First-principles data

L11 CoPt in R-3m, rhombohedral; optB86b-vdW (remark: not the ground state); D(E) averaged from about 0.4 eV below to about 0.4 eV above EF: 1.558 states/eV per atom; largest atomic spin magnetic moment: 1.782 Bohr magnetons [experiment: CoPt (CuAuI type, P4/mmm): ordered moment 1.6 μB (for Co, ordered)]
MoNi6Si6 in P6/mmm, hexagonal, +1.2% biaxial strain in the (0001) plane; LDA (remark: doubtful); D(E) averaged from about 0.4 eV below to about 0.4 eV above EF: 0.427 states/eV per atom
NbO8Zr3 in R-3m, rhombohedral; PBE (remark: doubtful); D(E) averaged from about 0.4 eV below to about 0.4 eV above EF: 0.320 states/eV per atom
FeH2InS4 in Pm, monoclinic; LDA; D(E) averaged from about 0.4 eV below to about 0.4 eV above EF: 0.364 states/eV per atom
C11Sn in P-6m2, hexagonal; r2SCAN+rVV10; D(E) averaged from about 0.4 eV below to about 0.4 eV above EF: 0.072 states/eV per atom
MnSe2 in Pa-3, cubic; revPBE; D(E) averaged from about 0.4 eV below to about 0.4 eV above EF: 0.694 states/eV per atom; spin polarisation in the vicinity of the Fermi level: -80.09 %; largest atomic spin magnetic moment: 1.193 Bohr magnetons [experiment: MnSe2 (pyrite, Pa-3): ordered moment 5 μB (for Mn)]
CdMn2O4 in I41/a, tetragonal, on the lattice of MgMn2O4; PBEsol; D(E) averaged from about 0.4 eV below to about 0.4 eV above EF: 0.279 states/eV per atom; spin polarisation in the vicinity of the Fermi level: 43.28 %; largest atomic spin magnetic moment: 3.565 Bohr magnetons
INSb4 in P3m1, trigonal; PBE; D(E) averaged from about 0.4 eV below to about 0.4 eV above EF: 0.392 states/eV per atom
Tl2PbSe3 in C2/m; LDA; D(E) averaged from about 0.4 eV below to about 0.4 eV above EF: 0.443 states/eV per atom
TiSn2PtS8 in P2/m; LDA; D(E) averaged from about 0.4 eV below to about 0.4 eV above EF: 0.194 states/eV per atom
Pt5SSe6Te3 in P3m1, trigonal, +0.5% biaxial strain in the (0001) plane; r2SCAN+D3(BJ); D(E) averaged from about 0.4 eV below to about 0.4 eV above EF: 0.320 states/eV per atom; E_strain: 0.614 meV atom⁻¹; avg. in-plane stress (+ = tension): 0.674 GPa
Se5Ta2Te3W2 in P3m1, trigonal; LDA (remark: doubtful: the average over energy may be far from the value at the Fermi level itself, and can even change the other way); D(E) averaged from about 0.4 eV below to about 0.4 eV above EF: 0.393 states/eV per atom
PtSb4 in Ccce, orthorhombic; LDA; D(E) averaged from about 0.4 eV below to about 0.4 eV above EF: 0.547 states/eV per atom
Zn2NiH4 in Cmmm; r2SCAN; D(E) averaged from about 0.4 eV below to about 0.4 eV above EF: 0.100 states/eV per atom
Ti2Mo2SeTe7 in P3m1; rev-vdW-DF2; D(E) averaged from about 0.4 eV below to about 0.4 eV above EF: 0.459 states/eV per atom
HfTi4Se10 in P-3m1, -2.4% biaxial strain in the (0001) plane; LDA; D(E) averaged from about 0.4 eV below to about 0.4 eV above EF: 0.325 states/eV per atom